[HSE06 ΔSCF on r2SCAN+rVV10 geometries] GaAs(110) (clean surface), Cl atom (bonded to Ga of the surface) of reacted Si2Cl6 (split into Cl5Si2 (on As) and Cl (on Ga)), θ = 0.74 nm⁻² (remark: its lab check passed, but had no case like this; other products may be lower): E_B(Cl 2p3/2) (adsorbate-free surface E_vac = 0, calibrated to one experimental line) = 202.86 eV
[r2SCAN ΔSCF on r2SCAN+rVV10 geometries] amorphous HfO₂ surface with F at an areal density of 6.7 atoms/nm², Cl atom (bonded to Zr, and to Hf of the surface; one of 2 alike) of intact adsorbed ZrCl4, θ = 0.84 nm⁻² (remark: its lab check passed, but had no case like this; one small patch, and a learned potential made the glass; the surface is metastable, as it has a lower form; a bond of the surface opens): E_B(Cl 2p3/2) (adsorbate-free surface E_vac = 0, calibrated to one experimental line) = 204.92 eV
[r2SCAN ΔSCF on r2SCAN+rVV10 geometries] α-cristobalite SiO2(101) with 4.9 single silanols per nm², Cl atom (in ClHSSb; bonded to Sb) of the adsorbed product of the step O-SbCl2* + H2S → O-SbCl(SH)* + HCl (earlier: SbCl3 binds at O-H and loses Cl as HCl), coverage 0.61 per nm² (remark: its lab check passed, but had no case like this; the product may have lower forms; less sure, as electrons probably drifted into a level that the hole pulls down): E_B(Cl 2p3/2) (adsorbate-free surface E_vac = 0, calibrated to one experimental line) = 204.76 eV
[r2SCAN ΔSCF on r2SCAN+rVV10 geometries] ZrO₂(1̄11) (monoclinic, hydroxylated, bridging OH at 4.5 nm⁻²), Cl atom (bonded to Si, and to Zr of the surface; accepting an H bond from O) of intact adsorbed Si2Cl6, θ = 0.75 nm⁻² (remark: its lab check passed, but had no case like this; partly dissociated, with a bond stretched by over 18%; a bond of the surface opens): E_B(Cl 2p3/2) (adsorbate-free surface E_vac = 0, calibrated to one experimental line) = 203.55 eV
[PBEsol ΔSCF on r2SCAN+rVV10 geometries] dimer-reconstructed Si₀.₅Ge₀.₅(100) bearing OH on Si and H on Ge in all dimers, in an alternating left-right pattern along the row, Cl atom (bonded to Al; one of 3 alike) of intact adsorbed AlCl3, θ = 0.82 nm⁻² (remark: its lab check passed, but had no case like this; one random arrangement of the alloy): E_B(Cl 2p3/2) (adsorbate-free surface E_vac = 0, calibrated to one experimental line) = 203.82 eV
[PBEsol ΔSCF on r2SCAN+rVV10 geometries] bare (010) surface of NiSi (space group Pnma, b < a and b < c), Cl atom (bonded to W, and to Ni of the surface; one of 2 alike) of intact adsorbed WCl5, θ = 0.89 nm⁻² (remark: its lab check passed, but had no case like this; the thin slab distorts; the surface is metastable, as it has a lower form; at best metastable, as a reacted form is lower): Cl 2p3/2 binding energy (referenced to the Fermi level, calibrated to one measured line) = 198.33 eV
[r2SCAN ΔSCF on r2SCAN+rVV10 geometries] β-Si₃N₄(0001) slab terminated by 6.0 NH₂ and 6.0 NH per square nanometer of surface, Cl atom (in Cl2Sb; bonded to Sb; one of 2 alike) of the adsorbed product of the step N-H* + SbCl3 → N-SbCl2* + HCl, θ = 0.67 nm⁻² (remark: its lab check passed, but had no case like this; the product may have lower forms; less sure, as electrons probably drifted into a level that the hole pulls down): E_B(Cl 2p3/2) (adsorbate-free surface E_vac = 0, calibrated to one experimental line) = 203.20 eV
[RPBE ΔSCF on r2SCAN+rVV10 geometries] W(110) slab with a p(2×1) array of O adatoms in threefold-coordinated hollows (½ monolayer), Cl atom (bonded to 3 W of the surface) of reacted SiMe3Cl (split into C3H9Si (on O) and Cl (on W)), θ = 0.88 nm⁻² (remark: its lab check passed, but had no case like this; other products may be lower): Cl 2p3/2 binding energy (referenced to the Fermi level, calibrated to one measured line) = 199.26 eV
[r2SCAN ΔSCF on r2SCAN+rVV10 geometries] bare In0.5Ga0.5As(110), Cl atom (bonded to Mo, and to In of the surface) of intact adsorbed MoO2Cl2, coverage 0.69 per nm² (remark: its lab check passed, but had no case like this; the alloy is an ordered stand-in): E_B(Cl 2p3/2) (adsorbate-free surface E_vac = 0, calibrated to one experimental line) = 203.67 eV
[PBEsol ΔSCF on r2SCAN+rVV10 geometries] clean Ir(111) surface, Cl atom (bonded to W, and to Ir of the surface; Cl-W 2.78 Å, Cl-surface Ir 2.38 Å) of intact adsorbed WOCl4, θ = 0.98 nm⁻² (remark: its lab check passed, but had no case like this; partly dissociated, with a bond stretched by over 18%; at best metastable, as a reacted form is lower): Cl 2p3/2 binding energy (referenced to the Fermi level, calibrated to one measured line) = 197.84 eV
[RPBE ΔSCF on r2SCAN+rVV10 geometries] clean Pt(111) surface, Cl atom (bonded to 3 Pt of the surface) of the adsorbed product of the step SiCl4 → SiCl3* + Cl*, θ = 0.94 nm⁻² (remark: its lab check passed, but had no case like this; the program warned about the relaxation's electronic state; the product may have lower forms): Cl 2p3/2 binding energy (referenced to the Fermi level, calibrated to one measured line) = 198.51 eV
[r2SCAN ΔSCF on r2SCAN+rVV10 geometries] bare Ge(100), with buckled dimers (p(2×2)), Cl atom (in Cl2P; bonded to P; one of 2 alike) of reacted PCl3 (split into Cl2P (on Ge) and Cl (on Ge)), coverage 0.78 per nm² (remark: its lab check passed, but had no case like this; other products may be lower; less sure, as electrons probably drifted into a level that the hole pulls down): E_B(Cl 2p3/2) (adsorbate-free surface E_vac = 0, calibrated to one experimental line) = 204.20 eV
[HSE06 ΔSCF on r2SCAN+rVV10 geometries] hydroxylated wurtzite ZnO(10-10), with 3.0 terminal OH, 3.0 bridging OH and 3.0 H2O per nm², Cl atom (in Cl3Ti; bonded to Ti; one of 3 alike) of the adsorbed product of the step O-H* + TiCl4 → O-TiCl3* + HCl, coverage 0.75 per nm² (remark: its lab check passed, but had no case like this; the product may have lower forms): E_B(Cl 2p3/2) (adsorbate-free surface E_vac = 0, calibrated to one experimental line) = 202.60 eV
[PBEsol ΔSCF on r2SCAN+rVV10 geometries] bare Rh(111), Cl atom (in Cl3MoO; bonded to Mo, and to Rh of the surface; one of 2 alike) of the adsorbed product of the step MoOCl4 → MoOCl3* + Cl*, coverage 1.01 per nm² (remark: its lab check passed, but had no case like this; the product may have lower forms): Cl 2p3/2 binding energy (referenced to the Fermi level, calibrated to one measured line) = 198.52 eV
[HSE06 ΔSCF on r2SCAN+rVV10 geometries] pristine anatase TiO₂(101), Cl atom (bonded to Al) of intact adsorbed AlCl3, θ = 0.86 nm⁻² (remark: its lab check passed, but had no case like this): E_B(Cl 2p3/2) (adsorbate-free surface E_vac = 0, calibrated to one experimental line) = 204.27 eV
[r2SCAN ΔSCF on r2SCAN+rVV10 geometries] TiN(100) (clean surface), Cl atom (bonded to Ti of the surface) of reacted SiMe2Cl2 (split into C2H6ClSi (on Ti) and Cl (on Ti)), θ = 0.86 nm⁻² (remark: its lab check passed, but had no case like this; other products may be lower): Cl 2p3/2 binding energy (referenced to the Fermi level, calibrated to one measured line) = 198.07 eV